PBEsol predicts that CsNaMgO2 (C2/c) has a static dielectric constant of 12.4.
DSH gives Cd4Hg4S7Se (No. 156) a calculated band gap of 1.21 eV.
PET-OMat-S (machine-learned potential) gives K2Mg2PSb (No. 99) a formation energy of -0.59 eV/atom.
PBEsol predicts that WMnNiAl (F-43m) has a density of states within about 0.2 eV of the Fermi level of 1.155 states/eV per atom, a mean Fermi velocity of 2.520 10⁵ m/s, a shear modulus (Hill average) of 50.83 GPa, a Young's modulus (Hill average) of 142.5 GPa, an elastic constant C11 of 257.2 GPa and an elastic constant C12 of 234.2 GPa.
PBEsol+D3(BJ) predicts that Al3N2Sb (P3m1) has a volume of 14.5 Å³/atom.
r2SCAN predicts that CaMn2As2 (P-3m1) (+3% biaxial strain in the (0001) plane) (remark: not the ground state) has a volume of 23.4 Å³/atom.
PBEsol predicts that NbPd (No. 123) has a bulk modulus of 217 GPa.
RPA@r2SCAN predicts that RbLiO (F-43m) has a formation energy of -1.05 eV/atom.